r²SCAN+U run on TaMo2O8 (Cm) finished: average net Bader charge per Ta atom = 3.05 e, average net Bader charge per Mo atom = 2.73 e, average net Bader charge per O atom = -1.06 e
r²SCAN+rVV10 run on tetragonal Sr2Y4Sb3N2 (I4/mmm) finished: Fermi-level DOS including spin-orbit effects = 0.25 per eV per atom